Calculated properties

[scalar-relativistic Hartree-Fock] B–Ca pair (neutral atoms, isolated), lowest electronic state found, spin-unrestricted (remark: unlike r2SCAN's): number of unpaired electrons (nα − nβ) at r = 0.1 Å = 5
[r²SCAN+rVV10] threefold-coordinated Ge atom with one dangling bond and three Ge neighbours, near the interface between GeO₂ and Ge(001), 1.5 Å into the Ge from interface 2, total charge 0, reaction: Ge• + HF → Ge-F + H (remark: one path at one site in one model; the released atom ends up bonded, not free; the reactants have a lower arrangement; not checked against measurements): formation energy of the initial state from the neutral dangling bond and gas-phase HF = -0.26 eV
[r²SCAN+rVV10//rev-vdW-DF2] Al(CH₃)F₂* dissociation into AlF₂* and CH₃* on Mo(321) (remark: the same calculation in rev-vdW-DF2 missed its lab check): transition-state energy relative to the adsorbed reactant = 0.11 eV, transition-state energy relative to the gas-phase reactant = -2.73 eV
[hybrid DFT (HSE06)] Si2N2O in Cmc21, Li migration by the interstitial mechanism, path: the lowest for long-range travel along one line, charge +1 (remark: not checked against measurements): lowest eigenvalue of the saddle-point elastic dipole tensor relative to the orientation-averaged ground state (positive for lattice expansion) = 1.5 eV, middle eigenvalue of ΔP = P_saddle − ⟨P_ground state⟩, with ⟨ ⟩ the average over orientations (positive for lattice expansion) = 4.5 eV, ΔP_max, largest principal elastic dipole of the transition state after subtracting the orientation-averaged ground-state dipole (positive for dilatation of the crystal) = 6.6 eV